Calculated properties

[DFT-r2SCAN] InTa3B2 in #194, v_In⁰ center, 36-atom host supercell: mean radial displacement of the defect's first coordination shell (positive outward) = -0.013 Å, maximum host-atom displacement = 0.046 Å
[DFT-r2SCAN] FeTa in #221, v_Ta⁰ center, 32-atom host supercell: mean radial displacement of the defect's first coordination shell (positive outward) = 0.084 Å, maximum host-atom displacement = 0.109 Å
[DFT-r2SCAN] Zr2TiPtSi4 in Pm, neutral Zr-on-Ti antisite, 32-atom cell: mean radial displacement of the defect's first coordination shell (positive outward) = 0.052 Å, maximum host-atom displacement = 0.084 Å
[DFT-HSE06] NbVO4 in #15, Va_O⁰ center (3-fold site), 24-atom host supercell: mean radial displacement of the defect's first coordination shell (positive outward) = -0.051 Å, maximum host-atom displacement = 0.616 Å
[DFT-r2SCAN] SnLa8Sb3Te4 in #166, Sb_Te⁰ center (site 1 of 2), 32-atom host supercell: mean radial displacement of the defect's first coordination shell (positive outward) = -0.050 Å, maximum host-atom displacement = 0.050 Å
[DFT-HSE06] HgCdSSe in #31, v_S⁰ center, 32-atom host supercell: mean radial displacement of the defect's first coordination shell (positive outward) = -0.059 Å, maximum host-atom displacement = 1.368 Å
[DFT-r2SCAN] Bi4La8SbTe3 in #166, v_Te⁰ center, 32-atom host supercell: mean radial displacement of the defect's first coordination shell (positive outward) = -0.015 Å, maximum host-atom displacement = 0.054 Å
[DFT-r2SCAN] ordered InP0.875Sb0.125 in #160, Sb_P⁰ center (site 6 of 7), 48-atom host supercell: mean radial displacement of the defect's first coordination shell (positive outward) = 0.195 Å, maximum host-atom displacement = 0.292 Å
[DFT-r2SCAN] La4Si3 in #220, v_La⁰ center, 28-atom host supercell: mean radial displacement of the defect's first coordination shell (positive outward) = -0.007 Å, maximum host-atom displacement = 0.471 Å
[DFT-r2SCAN] Ti2TaRuAl4 in Pmm2, neutral Ti-on-Ta antisite, 32-atom cell: mean radial displacement of the defect's first coordination shell (positive outward) = -0.010 Å, maximum host-atom displacement = 0.029 Å
[DFT-r2SCAN] Ti2SiAs3 in P-4m2, neutral Si vacancy, 24-atom cell: mean radial displacement of the defect's first coordination shell (positive outward) = -0.011 Å, maximum host-atom displacement = 0.076 Å
[DFT-r2SCAN] Fe6SiGe2 in #157, v_Fe⁰ center (4-fold site), 27-atom host supercell (remark: doubtful: the result may have an error that comes from the set-up or the analysis): mean radial displacement of the defect's first coordination shell (positive outward) = -0.201 Å
[DFT-r2SCAN] AuBaSb in #194, v_Sb⁰ center, 24-atom host supercell: mean radial displacement of the defect's first coordination shell (positive outward) = 0.066 Å, maximum host-atom displacement = 0.066 Å
[DFT-PBEsol] NiPtCo2 in #123, Co_Ni⁰ center, 32-atom host supercell: mean radial displacement of the defect's first coordination shell (positive outward) = -0.005 Å, maximum host-atom displacement = 0.009 Å
[DFT-r2SCAN] ordered GaAs0.625Sb0.375 in #81, Ga_Sb⁰ center (site 1 of 2), 32-atom host supercell: mean radial displacement of the defect's first coordination shell (positive outward) = -0.119 Å, maximum host-atom displacement = 0.128 Å
[DFT-r2SCAN] Zn2MgO3 in #164, Zn_Mg⁰ center, 48-atom host supercell: mean radial displacement of the defect's first coordination shell (positive outward) = 0.023 Å, maximum host-atom displacement = 0.026 Å
[DFT-r2SCAN] Ga2BaSe2Te2 in #66, Te_Ga⁰ center, 42-atom host supercell: mean radial displacement of the defect's first coordination shell (positive outward) = 0.278 Å, maximum host-atom displacement = 0.618 Å
[DFT-r2SCAN] NiRh5S8 in #119, Ni_S⁰ center (next to 1 Ni and 3 Rh), 28-atom host supercell: mean radial displacement of the defect's first coordination shell (positive outward) = 0.088 Å, maximum host-atom displacement = 0.344 Å
[DFT-r2SCAN] ordered Ba0.0625Sr0.9375 in #123, v_Sr⁰ center (site 5 of 7), 32-atom host supercell: mean radial displacement of the defect's first coordination shell (positive outward) = -0.034 Å, maximum host-atom displacement = 0.077 Å
[DFT-r2SCAN] InCu3Ag2 in #156, v_Cu⁰ center (site 3 of 6), 48-atom host supercell: mean radial displacement of the defect's first coordination shell (positive outward) = -0.097 Å, maximum host-atom displacement = 0.713 Å
[DFT-PBEsol] La5Si2Te in #69, Si_Te⁰ center, 32-atom host supercell: mean radial displacement of the defect's first coordination shell (positive outward) = -0.128 Å, maximum host-atom displacement = 0.405 Å
[DFT-r2SCAN] CaMg5La2 in C2/m, neutral La-on-Ca antisite, 32-atom cell: mean radial displacement of the defect's first coordination shell (positive outward) = 0.022 Å, maximum host-atom displacement = 0.039 Å
[DFT-r2SCAN] Cu2Co6Nb3Ta in #8, Ta_Nb⁰ center (next to 10 Co, 2 Cu, 3 Nb and 1 Ta), 36-atom host supercell: mean radial displacement of the defect's first coordination shell (positive outward) = -0.005 Å
[DFT-r2SCAN] AlCuV2 in #123, Cu_V⁰ center, 32-atom host supercell: mean radial displacement of the defect's first coordination shell (positive outward) = 0.006 Å, maximum host-atom displacement = 0.061 Å